* rhombohedral AgVO3 (space group No. 161): r2SCAN+U theoretical band gap 1.8 eV
* triclinic MnGaV2O8 (space group No. 2): r2SCAN+U theoretical band gap 1.8 eV
* hexagonal HfTe (space group No. 187): r2SCAN+rVV10 theoretical band gap 0.0 eV
* trigonal WBeSiC2 (space group No. 156): DFT-r2SCAN theoretical band gap 0.0 eV
* RbBa2SiO4F (space group I4/mcm): G0W0 with spin-orbit coupling theoretical band gap 7.2 eV
* tetragonal TlAlSe2 (space group No. 140): DFT-HSE06 theoretical band gap 1.0 eV
* trigonal ZnSnN2 (space group No. 156): DFT-HSE06 theoretical band gap 1.8 eV
* La2LuYTi4O10S4 (space group Amm2): DFT-HSE06 theoretical band gap 1.9 eV